OFR2 gives Rb₂FeSe₂O₆ (R-3m) a direction-averaged hole mass mh (harmonic mean) of 7.156 m_e and a largest atomic spin magnetic moment of 3.578 Bohr magnetons. r2SCAN predicts that Zn2SiS4 (I-42d) has a direction-averaged hole mass mh (harmonic mean) of 1.588 m_e.